DFT results

| formula | symmetry | method | result |
|---|---|---|---|
| TiVH4 | P4/mmm, tetragonal | r2SCAN meta-GGA | Ti 3d partial density of states at the Fermi level per eV per Ti atom 0.81; V 3d partial density of states at the Fermi level per eV per V atom 0.70; H 1s partial density of states at the Fermi level per eV per H atom 0.002 |
| ZrFe4Au | F-43m, cubic | r2SCAN meta-GGA | Zr 4d partial density of states at the Fermi level per eV per Zr atom 0.47; Fe 3d partial density of states at the Fermi level per eV per Fe atom 0.26; Au 5d partial density of states at the Fermi level per eV per Au atom 0.054 |
| La2ScPd4Ga3 | P-4m2 | r2SCAN meta-GGA | La 5d partial density of states at the Fermi level per eV per La atom 0.89; La 4f partial density of states at the Fermi level per eV per La atom 0.095; Sc 3d partial density of states at the Fermi level per eV per Sc atom 0.84; Pd 4d partial density of states at the Fermi level per eV per Pd atom 0.27; Ga 4s partial density of states at the Fermi level per eV per Ga atom 0.046; Ga 4p partial density of states at the Fermi level per eV per Ga atom 0.65 |
| CrSnSe4 | C2/m | r²SCAN+rVV10 | Cr 3d partial density of states at the Fermi level per eV per Cr atom 0.35; Sn 5s partial density of states at the Fermi level per eV per Sn atom 0.007; Sn 5p partial density of states at the Fermi level per eV per Sn atom 0.053; Se 4p partial density of states at the Fermi level per eV per Se atom 0.65 |
| V3Al | P4/mmm | r2SCAN meta-GGA | V 3d partial density of states at the Fermi level per eV per V atom 0.55; Al 3p partial density of states at the Fermi level per eV per Al atom 0.087 |
| La4SnAsSe2 | P2/m, monoclinic | r²SCAN+rVV10 | Se 4p partial density of states at the Fermi level per eV per Se atom 0.048 |
| LaCoAs2 | P4/nmm, tetragonal | r2SCAN meta-GGA | La 5d partial density of states at the Fermi level per eV per La atom 0.50; La 4f partial density of states at the Fermi level per eV per La atom 0.10; Co 3d partial density of states at the Fermi level per eV per Co atom 0.85; As 4s partial density of states at the Fermi level per eV per As atom 0.022; As 4p partial density of states at the Fermi level per eV per As atom 0.24 |
| Sr2MnIr4Ge3 | P-4m2, tetragonal | r2SCAN meta-GGA | Sr 4d partial density of states at the Fermi level per eV per Sr atom 0.27; Mn 3d partial density of states at the Fermi level per eV per Mn atom 0.20; Ir 5d partial density of states at the Fermi level per eV per Ir atom 0.33; Ge 4s partial density of states at the Fermi level per eV per Ge atom 0.056; Ge 4p partial density of states at the Fermi level per eV per Ge atom 0.26 |